r²SCAN run on rhombohedral Mo3C2 [R-3c] finished: ΔE_f = -0.07 eV/atom [experimental value: Mo3C2 (phase not stated): formation enthalpy -64 kJ/mol]
r²SCAN run on L12 Mg3In, (111)-oriented surface finished: surface energy σ = 0.55 J/m²